Simulation summary

* Sc₄RhAu₂Ag [No. 166]: SevenNet-0 (machine-learned potential) heat of formation -0.75 eV per atom
* CoAs₂O₆ [No. 162], (10-11) facet, 9.1 Å thick: hybrid DFT (HSE06) (remark: not the ground state) IP 8.34 eV
* Ta3NbS8 [R3m]: r2SCAN+rVV10 (remark: doubtful: the cells may differ in a second way, such as a distortion that only some of them made, so their differences needn't come from the stated change) near-Fermi-level density of states (DOS, window half-width ≈ 0.4 eV) 0.573 states/eV per atom
* YScTa₂O₈ [No. 3]: G0W0+BSE binding energy Eb of the lowest-energy direct exciton 0.835 eV, first bright exciton energy EX 5.435 eV, photon energy at which the absorption coefficient reaches 10 μm⁻¹ 5.497 eV, reflectivity at 589 nm 14.03 %, n(589 nm) 2.198
* TiCoPtGa [No. 119], (100) facet, 5.8 Å thick: DFT (r2SCAN) workfunction 4.32 eV
* Sc₂Ta₃C₄ [No. 12], (001) facet, 20.6 Å thick: HSE12 workfunction 2.56 eV
* VRu4Si3 [P4/mmm]: PET-OMat-S (machine-learned potential) average volume per atom 12.9 Å³ per atom
* AgAuPdSn [No. 156], (11-20) facet, 7.7 Å thick: TM calculated electronic band gap 0.00 eV
* RuCu₃Zn₄ [No. 123]: r2SCAN+SOC near-Fermi-level density of states (DOS, window half-width ≈ 0.4 eV) 0.348 states/eV per atom
* Cd₂HgTe₃ [No. 9], (010) facet, 20.7 Å thick: optB88-vdW (remark: doubtful: it includes the strain energy of another functional's geometry) specific surface energy 0.30 J/m^2
* MgPb3SnS5 [R3m], (11-20) surface, 8.1 Å film: DFT (r2SCAN) (remark: doubtful: the cells may differ in a second way, such as a distortion that only some of them made, so their differences needn't come from the stated change) electron affinity 3.01 eV
* zinc-blende beryllium selenide, Be-site Fe, 1 out of 27: DFT (LDA) total spin moment ms of the cell 4 Bohr magnetons, largest local spin magnetic moment μ_spin 3.015 Bohr magnetons
* Ag₇Cu [No. 123]: DFT (r2SCAN) lattice parameter along the a axis 2.894 Å, c-axis lattice parameter 15.81 Å
* InGa₂As₂Sb [No. 8], neutral H interstitial defect, 36-atom supercell, referenced to the pure elements: N12 (remark: doubtful: it includes the strain energy of another functional's geometry) ΔEf 1.66 eV
* AsSe₂ [No. 12], 2D form, 2L: r2SCAN+rVV10 calculated minimum direct band gap 1.439 eV
* W₂Nb₂VCr₃C₆ [No. 6]: DFT (r2SCAN) mean bond length at the V site for 3-fold coordination 2.058 Å, mean bond length at the Cr site for 3-fold coordination 1.972 Å
* ZrS₂I₂ [No. 12], 2D form, 1-layer-thick film: rVV10 electron affinity 4.70 eV
* SrScAgTe₂Se [No. 36]: vdW-DF-cx calculated electronic band gap 0.54 eV
* Ti₄Ru₅Si [No. 123], neutral antisite Si on the Ru sublattice (site 3 of 3), 40-site supercell: DFT (PBEsol) near-Fermi-level density of states (DOS, window half-width ≈ 0.4 eV) 0.380 states/eV per atom
* VSn₃S₃Se₅ [No. 6]: HSEsol magnetic moment 0.08 μ_B/atom
* Ti2Pd3Te8Se2 [P3m1], neutral Te vacancy (site 8 of 8), 45-atom cell: r2SCAN+D3(BJ) near-Fermi-level density of states (DOS, window half-width ≈ 0.4 eV) 0.557 states/eV per atom
* CaLa₂Zn [No. 123], neutral native La interstitial, 32-atom supercell, referenced to the pure elements: hybrid DFT (HSE06) (remark: doubtful: it includes the strain energy of another functional's geometry) ΔEf 1.98 eV
* CoRuNi₂Si₂ [No. 31]: hybrid DFT (HSE06) near-Fermi-level density of states (DOS, window half-width ≈ 0.4 eV) 0.259 states/eV per atom, degree of spin polarisation around EF -20.14 %, largest local spin magnetic moment μ_spin 1.774 Bohr magnetons, enthalpy of mixing ΔH_mix from the Pnma end members CoNiSi and RuNiSi -158.6 meV atom⁻¹
* Hf₂TaIr₅ [No. 55]: DFT (r2SCAN) average volume per atom 16.1 Å³ per atom
* GeBiTe₃ [No. 162], Te-site P, 1 out of 18: r2SCAN+D3(BJ) lattice parameter along the a axis 7.284 Å, c-axis lattice parameter 7.344 Å, average nearest-neighbor distance at the doped site 2.304 Å, change in average atomic volume -3.201 %
* W₂Pd [No. 129]: PET-OMat-S (machine-learned potential) K0 250 GPa
* CaCu₂Al [No. 160], (11-20) facet, 8.3 Å thick: DFT (r2SCAN) calculated electronic band gap 0.00 eV
* Ti₂TaCo₃ [No. 123]: SevenNet-l3i5 (machine-learned potential) average volume per atom 13.5 Å³ per atom
* Ti₈Co₃Ag [No. 123], Ag-site Cd, 1 out of 4: DFT (PBEsol) lattice parameter along the a axis 2.943 Å, c-axis lattice parameter 20.16 Å, average nearest-neighbor distance at the 12-coordinate dopant site 2.926 Å, change in average atomic volume 0.480 %
* AuInTe₂ [No. 49], 2D form, 2L: PBEsol+D4 cleaving energy 0.49 J/m^2
* ordered In₀.₂Al₀.₈P₀.₈As₀.₂ [No. 160], (11-20) facet, 5.9 Å thick: HISS electron affinity 4.81 eV
* BaMgCu [P4/nmm], (100) surface, 6.5 Å film: DFT (r2SCAN) average nearest-neighbor distance 2.862 Å, slab thickness d between the centres of the outermost atoms 4.265 Å, min. internuclear distance 2.599 Å